[PBEsol] Ca2SnO4 (space group Pbam), Mg substituting for Ca, 1 in 8: substitution energy = 1.32 eV